{"compound": "Tb16B4Br23", "space_group": "C2/m", "method": "r2SCAN+rVV10", "closest Tb–B contact distance [Å]": 2.46, "closest Tb–Br contact distance [Å]": 2.80}
{"compound": "triclinic C18H17BrO2S", "space_group": "P-1", "method": "r2SCAN+rVV10", "closest C–H contact distance [Å]": 1.08, "closest C–O contact distance [Å]": 1.36, "distance between nearest carbon atoms [Å]": 1.37, "closest O–S contact distance [Å]": 1.50, "closest C–Br contact distance [Å]": 1.91}
{"compound": "tetragonal Sr2Rh4InGa3", "space_group": "P-4m2", "method": "r2SCAN", "closest Rh–Ga contact distance [Å]": 2.49, "closest Rh–In contact distance [Å]": 2.61, "closest Sr–Rh contact distance [Å]": 3.25}
{"compound": "orthorhombic Sc2Mg3Ni2", "space_group": "Cmmm", "method": "r2SCAN", "distance between nearest nickel atoms [Å]": 2.43, "closest Sc–Ni contact distance [Å]": 2.61, "closest Mg–Ni contact distance [Å]": 2.71, "distance between nearest magnesium atoms [Å]": 3.10}
{"compound": "rhombohedral Sc4AgZn2Ga", "space_group": "R-3m", "method": "r2SCAN", "closest Sc–Ga contact distance [Å]": 2.87, "closest Sc–Zn contact distance [Å]": 2.88, "closest Sc–Ag contact distance [Å]": 2.92}
{"compound": "orthorhombic NaB13C2", "space_group": "Imma", "method": "r2SCAN", "closest B–C contact distance [Å]": 1.42, "distance between nearest boron atoms [Å]": 1.75, "closest Na–B contact distance [Å]": 2.45}
{"compound": "KPaP2", "space_group": "R-3m", "method": "r2SCAN+rVV10", "closest Pa–P contact distance [Å]": 2.76, "closest K–P contact distance [Å]": 3.32}
{"compound": "monoclinic Ca4InGe4", "space_group": "C2/c", "method": "r2SCAN", "distance between nearest germanium atoms [Å]": 2.51, "closest In–Ge contact distance [Å]": 2.82, "closest Ca–Ge contact distance [Å]": 3.08}